Computed values

* Ti2IrCu (space group P4/mmm): PBEsol electronic density of states near the Fermi level (within about 0.2 eV) 0.891 states/eV per atom, Fermi-surface average of v_F 2.140 10⁵ m/s
* Zn3Sn2Te5 (space group C2/m): WC electronic density of states near the Fermi level (within about 0.2 eV) 0.227 states/eV per atom
* LiNb2O5 (space group Cmmm): r²SCAN electronic density of states near the Fermi level (within about 0.2 eV) 0.201 states/eV per atom
* PdMoTe4 (space group P-3m1), at 1 GPa: LDA electronic density of states near the Fermi level (within about 0.2 eV) 0.622 states/eV per atom
* TaNbW2 (space group F-43m): PBEsol electronic density of states near the Fermi level (within about 0.2 eV) 0.677 states/eV per atom, Fermi-surface average of v_F 7.087 10⁵ m/s, modulus of rigidity (Hill average) 79.88 GPa, modulus of elasticity (Hill average) 217.3 GPa, C11 399.1 GPa, C12 189.3 GPa
* austenite (Fe): PBE (remark: not the ground state) electronic density of states near the Fermi level (within about 0.2 eV) 1.480 states/eV per atom, Fermi-surface average of v_F 3.770 10⁵ m/s, DOS spin polarization near E_F 15.13 %, modulus of rigidity (Hill average) 138.1 GPa, modulus of elasticity (Hill average) 340.0 GPa, C11 334.2 GPa; vs experiment: Young's modulus 120 GPa (austenite (fcc), 1185 K, dynamic technique), C11 154 GPa (fcc, 1428 K); Fe (Im-3m): shear modulus 82 GPa (polycrystal, electrolytic)
* TiTaSi2 (space group R-3m), +2% biaxial strain in the (0001) plane: WC electronic density of states near the Fermi level (within about 0.2 eV) 0.613 states/eV per atom, Fermi-surface average of v_F 4.066 10⁵ m/s
* Ag2Al3 (space group P-3m1), -4.5% uniaxial strain along [0001], other dimensions held: r2SCAN+D4 electronic density of states near the Fermi level (within about 0.2 eV) 0.249 states/eV per atom
* Fe3Si (space group Pm-3m), on the lattice of Fe3Ge: PBEsol electronic density of states near the Fermi level (within about 0.2 eV) 0.797 states/eV per atom, Fermi-surface average of v_F 2.341 10⁵ m/s, DOS spin polarization near E_F -66.25 %, highest spin moment of any atom 2.107 Bohr magnetons; vs experiment: unstrained Fe3Si (DO3, Fm-3m): ordered moment 2.23 μB (for Fe, D site, 8 nearest Fe neighbours, neutron diffraction)
* SbBiCl4I4 (space group Pmmm): r2SCAN+rVV10 electronic density of states near the Fermi level (within about 0.2 eV) 0.555 states/eV per atom
* Sc2Hf2Al3 (space group P6/mmm): WC electronic density of states near the Fermi level (within about 0.2 eV) 0.831 states/eV per atom
* YCo5 (space group P6/mmm), -1.5% biaxial strain in the (0001) plane: r²SCAN electronic density of states near the Fermi level (within about 0.2 eV) 1.158 states/eV per atom, DOS spin polarization near E_F -77.02 %, highest spin moment of any atom 1.776 Bohr magnetons, ΔE vs. the undeformed cell 3.729 meV per atom, half-trace of the in-plane stress tensor (compression negative) -3.300 GPa; vs experiment: unstrained YCo5 (CaCu5 type, P6/mmm): ordered moment 1.72 μB (for Co, 3g site, neutron diffraction)